crystal  symmetry  case  functional  remark  result  measured
AgScO2  P6_3/mmc  Mg incorporated on the Ag sublattice, 12.5% Mg  HSE  doubtful: the k-mesh, or the interpolation on it, may be too coarse  total magnetic moment per cell 1 μ_B; maximum spin magnetic moment on a single atom 0.072 μ_B  -
cubic GaV4S8 (001)  -  14.4 Å film  GGA-PBEsol  -  density of states N(E) averaged over approximately E_F ± 0.2 eV 0.512 states/eV per atom; spin polarisation near the Fermi level 10.32 %; maximum spin magnetic moment on a single atom 1.093 μ_B  -
Rb3Cs (110)  Fm-3m  8.0 Å film  GGA-PBEsol  -  work function 2.18 eV  -
alpha-quartz silica (0001)  -  5.4 Å film  r²SCAN0+D4  -  calculated electronic band gap 6.43 eV  bulk SiO2 (quartz, P3121): band gap = 9.0 eV (approximate)
MnVBe  Ama2  -  GGA-PBEsol  -  unit cell dimension a 7.273 Å; b lattice parameter 7.679 Å; length of lattice vector c 4.472 Å; density ρ 6.111 g cm⁻³; average distance from each atom to its closest neighbor 2.307 Å; smallest interatomic separation 2.182 Å  -
lanthanum hexaboride  Pm-3m  -  DFT-LDA  -  density of states N(E) averaged over approximately E_F ± 0.4 eV 0.136 states/eV per atom  -
magnesium cyanamide  R-3m  neutral interstitial O, 32-atom cell  HSE06@PBE  -  calculated largest gap near E_F 4.443 eV; calculated E_LUMO − E_HOMO 4.443 eV  -
W2Mo3  Fmmm  (010) surface, 8.9 Å film  GGA-PBEsol  doubtful  density of states N(E) averaged over approximately E_F ± 0.2 eV 0.878 states/eV per atom  -
FeCo (001)  Imma  15.9 Å film  DFT-LDA  -  magnetic moment 2.16 μB/atom  -
MoW2Si4Ge2 (001)  C2  6.7 Å film  HSEsol  -  calculated electronic band gap 0.00 eV  -
SnSiC2  P-4m2  -  MACE-MPA-0 (machine-learned potential)  -  speed of sound (shear waves, polycrystal) 3.980 km s⁻¹; Debye temperature from elastic wave velocities 556.4 K  -
HgZnSe2  R3m  (11-20) surface, 8.3 Å film  GGA-PBEsol  -  CBM depth below vacuum 4.49 eV  -